First-principles data

Crystal; Symmetry; Case; Functional; Result
Cr3BeSiB4; Imm2; (001) surface, no spin; DFT (PBEsol); surface energy σ 2.6 J/m²
KFeOS; Cmcm, no. 63; -; r2SCAN meta-GGA; "mass per unit volume 3.09 g/cm^3; decomposition energy (negative if stable) -16 meV per atom; cohesion energy 4.27 eV/atom"
Na2Pb3Cl8; C2/m, no. 12; -; r²SCAN+rVV10; magnetic moment per atom 0.0 μ_B/atom
HgSe4; P3121, no. 152; temperature: 600, bands: hse06, carriers: electrons, doping: 19; AMSET without the carriers' screening of phonons (r²SCAN's bands fitted to HSE06's, with spin-orbit coupling); "n-type Seebeck coefficient S (10¹⁹ cm⁻³, 600 K, AMSET) -439 μV K⁻¹; maximum n-type power factor at 600 K (AMSET) 12.1 μW/(cm K²); (S²σ)_max along the best-performing axis (n-type, T = 600 K, AMSET) 20.5 μW/(cm K²); ratio of the maximum n-type power factor along the best axis to the worst-axis power factor at the same carrier concentration (AMSET, 600 K) 2.6; peak dimensionless figure of merit for electron carriers at 600 K with an assumed phonon thermal conductivity κ_ph 0.50"
B7O3N5; R3m; -; a fit to the RPA's screening (on r²SCAN's bands); reciprocal screening length 1.63 Å⁻¹
Rh2Ge; Fm-3m, no. 225; -; r²SCAN with the coupling to phonons; electronic specific heat coefficient γ calculated with r2SCAN 5.49 mJ/(mol K²)
Pt3SnO8; P21/c, no. 14; -; r²SCANh; theoretical band gap 1.7 eV
TlAl2As3; Cmc21; -; r²SCAN+rVV10; "mass per unit volume 5.39 g/cm^3; decomposition energy (negative if stable) 47 meV per atom; cohesion energy 3.54 eV/atom"